First-principles data

Li2AlIrO4 in P2/m, monoclinic, +2% biaxial strain in the (100) plane by vdW-DF-cx => strain energy 8.472 meV atom⁻¹, average in-plane stress (σ_xx + σ_yy)/2 (tensile > 0) 7.311 GPa
CuAlSTe in I212121, orthorhombic by OFR2 => cell volume per atom 22.2 A^3/atom
TaPdGeSi in Pmn21 by PBEsol => elastic Debye temperature θ_D 293.4 K
ordered K0.5Rb1.5TlI3 in C2, monoclinic by PET-MAD-S 1.6 (machine-learned potential) => v_t (polycrystal) 1.176 km/s, elastic Debye temperature θ_D 108.0 K
Ga6Se5S in P3m1, at 1.5 GPa by HSE06+D3(BJ) => theoretical direct gap E_g,dir 1.863 eV
Nb in Fddd, +1.5% biaxial strain in the (010) plane, other dimensions held by HSE06 (remark: without LO-TO splitting) => highest Γ-point phonon frequency 206 cm⁻¹
Ga2AsPS6Se2 in P1, triclinic by M06-SX => theoretical E_g 2.94 eV
SrHfPtAs2 in I-4m2, tetragonal by vdW-DF-cx => formation enthalpy -0.97 eV per atom
MgHfAsP in P2/m, monoclinic by optB88-vdW => mean density of states in a window of roughly ±0.4 eV centred on E_F 0.180 states/eV per atom
Mg2TiGeO6 in R3, rhombohedral by PBEsol+DMFT => theoretical E_g 4.69 eV
O (oxygen) in Cmcm, orthorhombic, at 1.5 GPa by HSE06+D3 => lowest q = 0 optical phonon frequency ν_opt (minus sign if imaginary) 85.93 cm⁻¹
Fr5CuO2Te in P4/mmm, -2% biaxial strain in the (110) plane by PET-MAD-S 1.6 (machine-learned potential) => lowest q = 0 optical phonon frequency ν_opt (minus sign if imaginary) 16.89 cm⁻¹